Computed values

rhombohedral O6ScY3 (R-3), pair: Sc Y | PET-MAD, in a cluster expansion on structures that the potential relaxed and DFT didn't (remark: or higher) | temperature of full disorder by a learned potential's cluster expansion: 4000 K